Computed values

crystal, functional, shortest interatomic distance to Cu at the equilibrium adsorption site (lowest in energy) [Å], height above the topmost atom of the clean surface at the most stable adsorption site [Å], Bader charge at the preferred adsorption site [e], magnitude of the adatom's Hirshfeld magnetic moment (spin only) at the lowest-energy site [μ_B], E_hcp − E_fcc [eV]
single Ni adatom on 1.5% biaxially tensile-strained Cu(111), r2SCAN+rVV10, 2.33, 1.78, 0.09, 1.08, 0.013